At the r2SCAN+rVV10//rev-vdW-DF2 level, O2 on acac-precovered Rh(111) (1.9 acac/nm²) (1.57 nm² cell, acac: acetylacetonate) (remark: the same calculation in rev-vdW-DF2 missed its lab check on clean surfaces; the slab's lower magnetic state isn't used) shows an adsorption energy E_ads (negative = bound) of -1.81 eV. At the r2SCAN+rVV10 level, GaEt3 adsorbed on α-cristobalite SiO2(101) with 2.4 OSiMe3 and 2.4 OH per nm² (adsorbed without dissociation, 0.61/nm²) (remark: not checked against measurements; distant slab atoms move, so it may depend on the cell's size; one of several forms of this termination) shows an adsorption energy (negative if bound) of -0.67 eV.